Computed values

| crystal | system | theory | remark | result |
|---|---|---|---|---|
| oxygen-vacancy–nitrogen complex near the amorphous SiO2/amorphous InGaZnO4 interface (model no. 2) | 1.3 Å from interface 2 on the amorphous InGaZnO4 side | HISS | one site in one model; a lower structure may be missing; includes a wider rearrangement of the stack; not checked against measurements | binding energy (positive if bound) relative to a free N atom (charge +2 before and after) 2.55 eV; binding energy (positive if bound) relative to a free N atom (Fermi level at mid-gap of amorphous InGaZnO4) 2.82 eV |
| V_O–N complex near the a-Al2O3/a-InGaZnO4 interface | 2.0 Å from interface 1 on the amorphous Al2O3 side | HISS | one site in one model; a lower structure may be missing; includes a wider rearrangement of the stack; not checked against measurements | binding energy (positive if bound) relative to a free N atom (charge +2 before and after) 2.59 eV; binding energy (positive if bound) relative to a free N atom (Fermi level at the VBM of amorphous InGaZnO4) 4.61 eV; binding energy (positive if bound) relative to a free N atom (Fermi level at mid-gap of amorphous InGaZnO4) 2.83 eV; binding energy (positive if bound) relative to a free N atom (Fermi level at the CBM of amorphous InGaZnO4) 6.27 eV |